formula, space group, case, functional, remark, result
baddeleyite-type HfO2, -, "Si at the Hf position complexed with Sn at the Hf position, charge -2, atom: O with 1 Si at 1.66 Å, 1 Hf at 2.10 Å and 1 Sn at 2.42 Å, 1.7 Å from the defect", DFT-r2SCAN, -, O Bader charge q (ground state) -1.50 e; defect-induced change in the Bader charge on oxygen -0.21 e
electron-impact fragmentation of SiClBr3 gas into the cation SiClBr2⁺ and the atomic anion Br⁻, -, -, ωB97M-V//ωB97X-D3(BJ), not checked against measurements, thermodynamic energy threshold E_thr at 0 K 8.17 eV
amorphous phase of In-Ga-Zn-O with 3:1:2 cation stoichiometry, -, "O atom (bonded to 1 In, 1 Ga and 1 Zn; 3.83 Å from the defect) at an O vacancy holding one H (charge -1; as H on metal; the missing O was bonded to 3 In and 1 Zn; nearest metals Zn at 1.7 Å, In at 2.1 Å, In at 2.4 Å, In at 2.5 Å and In at 3.5 Å)", LAK on r²SCAN geometries, "such values missed their lab check; a learned potential made the glass; it may ionize in a larger cell; metals trap two of the electrons, and in HSE06 such forms are almost never as stable as charge +1; the sign means little, as η is near 1", NQCC C_Q for ¹⁷O 4.67 MHz
rutile-structured TiO2, -, "(001) film clamped to the lattice of RhO2, space group P42/mnm, the ideal rutile cell's axes a ≤ b, single domain at 0 K and fixed strain", DFT (LDA), the same calculation in r2SCAN+rVV10 missed its lab check; undoped rutile TiO2 comes out much too soft, through-thickness large-signal dielectric constant κ for a ±1 MV/cm field swing 193; P_ind normal to the film (E = 1 MV/cm) 16.97 μC cm⁻²; out-of-plane energy storage density at 1 MV/cm 8.20 J/cm³
KAu4Sn6, Fddd, "r2SCAN structure, axes a < b < c", r²SCAN + SOC + Boltzmann transport with a constant mean free path, not checked against measurements, "orbital MR (B ⊥ I, Bλ = 100 T nm, three-axis average) 6.2 %; orbital MR (B ⊥ I, Bλ = 1000 T nm, three-axis average) 120 %; orbital magnetoresistance with field parallel to current (average of three axes, B times mean free path = 100 T nm) 3.2 %; orbital magnetoresistance with field parallel to current (average of three axes, B times mean free path = 1000 T nm) 34 %"
α-cristobalite SiO2(101) with 4.9 single silanols per nm², -, "C atom (in C9H23HfN3; bonded to 3 H and N; C-N 1.46 Å) of the adsorbed product of the step O-Hf(NEtMe)3* + H → O-Hf(NEtMe)2(NMeCHMe)* + H2 (earlier: Hf(NEtMe)4 binds at O-H and loses NEtMe as HNEtMe), coverage 0.61 per nm²", r²SCAN on r²SCAN+rVV10 geometries, the product may have lower forms, "ground-state q_Bader(C) 0.32 e; net Bader charge of the core-ionized carbon atom, core-hole charge included -0.77 e; extra electrons in the adsorbate's Bader volumes with the core hole relative to the ground state (overestimate of charge transfer) 0.10"
a-In-Ga-O (In:Ga = 1:1) containing an O_i defect, -, "at a site where it rests at charge 0 as a peroxide ion, with O bonded to In at 2.24 Å, In at 2.39 Å, In at 2.63 Å, and O bonded to In at 2.13 Å, In at 2.17 Å, Ga at 2.34 Å, Fermi level at the conduction band minimum, against ½O2", DFT-r2SCAN, "a learned potential made the glass; not checked against measurements, and a related check on crystals missed; one site in one model", formation energy in charge state 0 0.93 eV; formation energy in charge state -2 -1.11 eV
dipolar dissociation (DD) channel e⁻ + TiF(OH) → [OH]⁻ + [TiF]⁺ + e⁻ (gas phase), -, -, PBE0-D3(BJ)//ωB97X-D3(BJ), not checked against measurements, thermodynamic energy threshold E_thr at 0 K 10.50 eV
reaction CoCp2* → Co(Cp)* + (Cp)* on Al/Co-terminated CoAl(110), -, -, r²SCAN+rVV10//rev-vdW-DF2, this method puts whole depositions too far uphill; the program warned about an electronic state; the energy of spin polarization is rev-vdW-DF2's; the slab's lower magnetic state isn't used, reaction energy with each species adsorbed separately -1.45 eV
gaseous HfF4(NCMe)⁻, -, "doublet, anion of: (acetonitrile)tetrafluorohafnium", ωB97X-D3(BJ), -, Hirshfeld partial charge on hafnium 0.76 e; least positive fluorine partial atomic charge (Hirshfeld) -0.35 e; most positive fluorine Hirshfeld atomic charge -0.33 e; Hirshfeld charge on the acetonitrile ligand -0.39 e; integrated spin density on the Hf atom (Hirshfeld partitioning) 0.09; lowest Hirshfeld spin population among the fluorine atoms 0.00
CaF2(111), -, "reaction Ca(acac)* + F* + Sn(acac)2(g) → Ca(acac)2* + SnF(acac)(g) at a top Ca atom (originally bonded to 7 F), 1.52 nm² cell", RPBE//r²SCAN+rVV10, not checked against measurements; crowded by its periodic images, ligand-uptake reaction energy 0.76 eV
tetragonal P42/nmc ZrO2, -, "clamped to the polar phase's (101) plane at +3% biaxial strain, in its own lowest orientation", DFT (LDA), "not checked against measurements; the tetragonal cell is distorted, and is tetragonal only on average", theoretical band gap Eg 4.06 eV